| Formula | Space group | System | Method | Remark | Formation energy for EF in the middle of the band gap [eV] |
|---|---|---|---|---|---|
| rhombohedral Mg3O6Te | R-3 | point defect H_i, in the growth regime where the defect forms most readily | r2SCAN with HSE06 band edges | - | 0.69 |
| Cu6As4S9 | P1 | Fe on As's site, site 1a at 0.87 0.29 0.37, in the growth that favours it most | r2SCAN with HSE06 band edges | further charges may be stable | 0.92 |
| monoclinic As2Ba2Ge | P21/c | point defect Se_As, Wyckoff site 4e at 0.24, 0.6, 0.66, growth conditions giving the lowest defect formation energy | r2SCAN+rVV10 with HSE06 band edges | further charges may be stable | 1.16 |
| orthorhombic Li2O2Pd | Immm | point defect Zn_Li, in the growth regime where the defect forms most readily | r2SCAN with HSE06 band edges | further charges may be stable | 1.35 |
| monoclinic Mg2S3Zn | Cc | point defect Li_Mg, 4a site (0, 0.08, 0), most favorable growth conditions for the defect | r2SCAN with HSE06 band edges | - | 0.08 |
| orthorhombic MgSe2Zn | Pmc21 | point defect Al_Zn, in the growth regime where the defect forms most readily | r2SCAN+rVV10 with HSE06 band edges | - | -0.36 |
| monoclinic AgBi2ClSe3 | P21/m | point defect H_i, in the growth regime where the defect forms most readily | r2SCAN+rVV10 with HSE06 band edges | - | 1.33 |
| monoclinic BaRh2Si9 | C2/c | point defect V_Si, Wyckoff site 4e at 0, 0.75, 0.25, growth conditions giving the lowest defect formation energy | r2SCAN with HSE06 band edges | - | 1.09 |